a-InGaZnO4 model prepared by cooling at 3 K/ps, In atom (bonded to 6 O; 3.49 Å from the defect) at an O vacancy holding one H (charge -1; as H on metal; the missing O was bonded to 3 Ga; nearest metals Ga at 1.7 Å, Ga at 2.0 Å, Ga at 2.2 Å, Ga at 3.0 Å and Zn at 3.3 Å)
functional: r2SCAN meta-GGA
remark: such values missed their lab check, which had only other elements; a learned potential made the glass; metals trap two of the electrons, and in HSE06 such forms are almost never as stable as charge +1
quadrupole coupling constant C_Q of ¹¹⁵In: -166 MHz
electric-field-gradient (EFG) asymmetry η: 0.79